Simulation summary

Crystal & Case & Method & Remark & Result \\
\hline
the aqueous equilibrium [TeO(OH)5]⁻ + H4SiO4 ⇌ [TeO(H3SiO4)(OH)4]⁻ + H2O & ligand, in any protonation state: silicate & r²SCAN-D4/SMD//B3LYP-D4 with no outer waters & not checked against measurements, and ωB97M-V/SMD's mean absolute error on binding constants is 8.1 log units & log10 of the equilibrium constant at 25 °C 2.8 \\
the aqueous equilibrium [B(OH)4]⁻ + C2H2O4 ⇌ [B(C2O4)(OH)2]⁻ + 2 H2O & ligand, in any protonation state: oxalate & DLPNO-CCSD(T)/CBS//B3LYP-D4 plus ωB97M-V/SMD solvation with no outer waters & not checked against measurements, and ωB97M-V/SMD's mean absolute error on binding constants is 8.1 log units & log10 of the equilibrium constant at 25 °C 16.0 \\
the aqueous equilibrium [Sn(OH)6]²⁻ + H4SiO4 ⇌ [Sn(H3SiO4)(OH)5]²⁻ + H2O & ligand, in any protonation state: silicate & r²SCAN-D4/SMD//B3LYP-D4 with 12 explicit outer waters & not checked against measurements, and ωB97M-V/SMD's mean absolute error on binding constants is 1.8 log units & log10 of the equilibrium constant at 25 °C 3.6 \\
reaction [Si(OH)$_4$] + C$_2$H$_4$O$_2$ ⇌ [Si(C$_2$H$_3$O$_2$)(OH)$_3$] + H$_2$O in aqueous solution & ligand, in any protonation state: acetate & ωB97M-V/C-PCM//B3LYP-D4 with no outer waters & not checked against measurements, and ωB97M-V/SMD's mean absolute error on binding constants is 8.1 log units & log10 of the equilibrium constant at 25 °C -3.4 \\
reaction [WOF$_2$(OH)(H$_2$O)$_2$] + HF ⇌ [WOF$_3$(H$_2$O)$_2$] + H$_2$O in aqueous solution & - & r²SCAN-D4/SMD//B3LYP-D4 with no outer waters & not checked against measurements, and ωB97M-V/SMD's mean absolute error on binding constants is 8.1 log units & log10 of the equilibrium constant at 25 °C 6.9 \\
aqueous equilibrium [MoO3Cl]⁻ + Cl⁻ + H2O + H⁺ ⇌ [MoO2Cl2(OH)(H2O)]⁻ & - & r²SCAN-D4/SMD//B3LYP-D4 with no outer waters and a literature proton hydration energy & not checked against measurements, and ωB97M-V/SMD's mean absolute error on binding constants is 8.1 log units & log10 of the equilibrium constant at 25 °C 2.0 \\
the aqueous equilibrium [Sn(OH)4(H2O)2] + C6H8O7 ⇌ [Sn(C6H6O7)(OH)2(H2O)2] + 2 H2O & ligand, in any protonation state: citrate & ωB97M-V/SMD//B3LYP-D4 with no outer waters & not checked against measurements, and ωB97M-V/SMD's mean absolute error on binding constants is 8.1 log units & log10 of the equilibrium constant at 25 °C 7.6; standard Gibbs energy of reaction at 25 °C -43.7 kJ/mol \\
reaction [Sn(HO$_2$)(OH)$_3$(H$_2$O)$_2$] + H$_2$O$_2$ ⇌ [Sn(HO$_2$)$_2$(OH)$_2$(H$_2$O)$_2$] + H$_2$O in aqueous solution & ligand, in any protonation state: peroxide & ωB97M-V/SMD//B3LYP-D4 with 12 explicit outer waters & not checked against measurements, and ωB97M-V/SMD's mean absolute error on binding constants is 1.8 log units & log10 of the equilibrium constant at 25 °C -1.8; standard Gibbs energy of reaction at 25 °C 10.5 kJ/mol \\
the aqueous equilibrium [Ti(OH)4(H2O)2] + HNO2 ⇌ [Ti(NO2)(OH)3(H2O)] + 2 H2O & ligand, in any protonation state: nitrite & PBE0-D3(BJ)/SMD//B3LYP-D4 with no outer waters & not checked against measurements, and ωB97M-V/SMD's mean absolute error on binding constants is 8.1 log units & log10 of the equilibrium constant at 25 °C 6.5 \\
reaction of [SiF$_5$(OH)]²⁻ with HF in water to give [SiF$_6$]²⁻ and H$_2$O & - & ωB97M-V/SMD//B3LYP-D4 with no outer waters & not checked against measurements, and ωB97M-V/SMD's mean absolute error on binding constants is 8.1 log units & log10 of the equilibrium constant at 25 °C 11.2; standard Gibbs energy of reaction at 25 °C -63.7 kJ/mol \\
the aqueous equilibrium [MoO2(OH)2(H2O)] + C6H6O ⇌ [MoO2(C6H5O)(OH)(H2O)2] & ligand, in any protonation state: phenolate & DLPNO-CCSD(T)/CBS//B3LYP-D4 plus ωB97M-V/SMD solvation with no outer waters & not checked against measurements, and ωB97M-V/SMD's mean absolute error on binding constants is 8.1 log units & log10 of the equilibrium constant at 25 °C -1.6 \\
equilibrium in water between reactants [VO$_2$(OH)$_2$]⁻ + C$_2$H$_5$NO$_2$ and products [VO$_2$(C$_2$H$_4$NO$_2$)(OH)]⁻ + H$_2$O & ligand, in any protonation state: glycinate & PBE0-D3(BJ)/SMD//B3LYP-D4 with no outer waters & not checked against measurements, and ωB97M-V/SMD's mean absolute error on binding constants is 8.1 log units & log10 of the equilibrium constant at 25 °C 0.2 \\
aqueous equilibrium [WO3(OH)]⁻ + C3H4O4 ⇌ [WO2(C3H2O4)(OH)(H2O)]⁻ & ligand, in any protonation state: malonate & DLPNO-CCSD(T)/CBS//B3LYP-D4 plus ωB97M-V/SMD solvation with no outer waters & not checked against measurements, and ωB97M-V/SMD's mean absolute error on binding constants is 8.1 log units & log10 of the equilibrium constant at 25 °C 3.2 \\
reaction [WO(O$_2$)$_2$(H$_2$O)$_2$] + H$_2$O$_2$ ⇌ [WO(HO$_2$)(H$_2$O$_2$)(O$_2$)(OH)] + H$_2$O in aqueous solution & ligand, in any protonation state: peroxide & ωB97M-V/SMD//B3LYP-D4 with no outer waters & not checked against measurements, and ωB97M-V/SMD's mean absolute error on binding constants is 8.1 log units & log10 of the equilibrium constant at 25 °C -5.6; standard Gibbs energy of reaction at 25 °C 32.0 kJ/mol \\
the aqueous equilibrium [TaO(OH)3(H2O)2] + C7H5NO4 ⇌ [Ta(C7H3NO4)(OH)3(H2O)] + 2 H2O & ligand, in any protonation state: dipicolinate & ωB97M-V/SMD//B3LYP-D4 with 12 explicit outer waters & not checked against measurements, and ωB97M-V/SMD's mean absolute error on binding constants is 1.8 log units & log10 of the equilibrium constant at 25 °C 13.2; standard Gibbs energy of reaction at 25 °C -75.3 kJ/mol \\
equilibrium in water between reactants [Ge(OH)$_5$]⁻ + HF and products [GeF(OH)$_4$]⁻ + H$_2$O & - & ωB97M-V/SMD//B3LYP-D4 with 12 explicit outer waters plus a DLPNO-CCSD(T) correction found without them & not checked against measurements, and ωB97M-V/SMD's mean absolute error on binding constants is 1.8 log units & log10 of the equilibrium constant at 25 °C 5.4 \\